trigonal BaCoO₂ in P3₁21, #152, (101̄0) slab, CoO-terminated, with Ba beneath
functional: r2SCAN+U
E_surf: 1.1 J/m2

tetragonal EuCu₄Al₈ in I4/mmm, #139, (110) slab, terminated by a half-occupied layer of EuCu₂, with 2 Al beneath
functional: r²SCAN
E_surf: 1.4 J/m2

triclinic Ni₈GeSi₇ in P1̄, #2, (010) slab, Ni-terminated, with Si, Ni, Si and Ge beneath
functional: r²SCAN
E_surf: 1.9 J/m2

G-phase Ti₆Ni₇Al₁₆, (100) slab, terminated by a half-occupied layer of Ni, with Ti beneath
functional: r²SCAN
E_surf: 2.1 J/m2

monoclinic Y₂PdAu in P2₁/m, #11, (001) slab, Y-terminated, with Au beneath
functional: r²SCAN
E_surf: 1.3 J/m2

C14 TiZn₂ in P6₃/mmc, #194, (101̄0) slab, Ti₂Zn-terminated, with 2 Zn beneath
functional: r²SCAN
E_surf: 1.7 J/m2

CuMgVO4 in Cmcm, (112) surface, ending in 2 O over O
functional: r²SCAN
E_surf: 0.9 J/m2

tetragonal BaAl₄Sb₂O₁₂ in I4/m, #87, (100) slab, terminated by a half-occupied layer of Ba, with 2 O beneath
functional: r²SCAN
E_surf: 1.4 J/m2

tetragonal InAlN₂ in I4̄2d, #122, (110) slab, N-terminated, with InAl beneath
functional: r²SCAN
E_surf: 2.0 J/m2

Ti2AlC MAX phase in P63/mmc, (10-11) surface, ending in half a plane of C over Al
functional: r²SCAN
E_surf: 2.4 J/m2

monoclinic NaInI₄ in P2₁/c, #14, (103̄) slab, terminated by Na₀.₅I (out of NaInI₄), with Na₀.₅InI₃ (out of NaInI₄) and NaInI₄ beneath
functional: r2SCAN+rVV10
E_surf: 0.2 J/m2

ZrTiN2 in R-3m, (10-11) surface, ending in half a plane of Ti over N
functional: r²SCAN
E_surf: 2.4 J/m2

ZrTi2O6 in Cm, (010) surface, ending in ZrTi2O6 over ZrTi2O6
functional: r²SCAN
E_surf: 1.0 J/m2

L12 LuAl3 in Pm-3m, (110) surface, ending in half a plane of Al over LuAl
functional: r²SCAN
E_surf: 1.6 J/m2

Y3HfRh4 in P4/mmm, (110) surface, ending in Y3HfRh4 over Y3HfRh4
functional: r²SCAN
E_surf: 1.4 J/m2

Y3SbTe2 in Immm, (001) surface, ending in Te over Y
functional: r2SCAN+rVV10
E_surf: 0.9 J/m2

tetragonal TaSe₄ in P4/mcc, #124, (100) slab, Se-terminated, with Se and Ta beneath
functional: r²SCAN
E_surf: 0.1 J/m2

CeN in Fm-3m, (111) surface, ending in half a plane of Ce over N
functional: r²SCAN
E_surf: 1.6 J/m2

cubic Ba₂CoWO₆ in Fm3̄m, #225, (111) slab, terminated by a half-occupied layer of Co, with BaO₃ beneath
functional: r2SCAN+U
E_surf: 1.0 J/m2

orthorhombic LaYO₃ in Ibca, #73, (111) slab, terminated by 2 O, with O beneath
functional: r²SCAN
E_surf: 0.8 J/m2

Ti3Rh2Pt in Cmmm, (131) surface, ending in Ti3Rh2Pt over Ti3Rh2Pt
functional: r²SCAN
E_surf: 1.8 J/m2

trigonal Ba₆PdAg in P3̄1c, #163, (101̄0) slab, terminated by a half-occupied layer of Ba₄Pd₂, with Ba₄Ag beneath
functional: r²SCAN
E_surf: 0.4 J/m2

monoclinic Ba₄Ir₃O₁₀ in P2₁/c, #14, (100) slab, O-terminated, with Ba and IrO beneath
functional: r²SCAN
E_surf: 0.7 J/m2

hexagonal NaPt₃B in P6/mmm, #191, (101̄1) slab, terminated by a half-occupied layer of Na, with 3 Pt beneath
functional: r²SCAN
E_surf: 1.6 J/m2

vacancy-ordered double perovskite Cs₂HfI₆, (331) slab, terminated by 2 I (out of CsI₃), with CsI (out of CsI₃) and Hf beneath
functional: r2SCAN+rVV10
E_surf: 0.2 J/m2

monoclinic Ba₂SrCaSe₄ in P2/m, #10, (111) slab, Ba₂SrCaSe₄-terminated, with Ba₂SrCaSe₄ beneath
functional: r2SCAN+rVV10
E_surf: 0.5 J/m2

zircon-type YCrO₄, (101) slab, O-terminated, with CrO and 2 O beneath
functional: r²SCAN
E_surf: 0.9 J/m2

monoclinic TiSe₃ in P2₁/m, #11, (100) slab, Se-terminated, with Se and Ti beneath
functional: r2SCAN+rVV10
E_surf: 0.3 J/m2

pinchite (Hg₅O₄Cl₂), (130) slab, terminated by Cl (out of Hg₂Cl), with Cl, HgO₂, 2 O, Hg, 2 Hg (out of Hg₂Cl) and 2 Hg beneath
functional: r²SCAN
E_surf: 0.3 J/m2

tetragonal YBi(AsO₄)₂ in I4̄m2, #119, (100) slab, terminated by 2 O, with YBiAs₂O₄ beneath
functional: r²SCAN
E_surf: 0.6 J/m2

monoclinic Y₇ScO₁₂ in C2/c, #15, (211̄) slab, terminated by 3 O, with 2 O beneath
functional: r²SCAN
E_surf: 1.1 J/m2

monoclinic Hf₆C₅O in C2/m, #12, (001) slab, terminated by a half-occupied layer of C₂O, with 3 Hf beneath
functional: r²SCAN
E_surf: 3.1 J/m2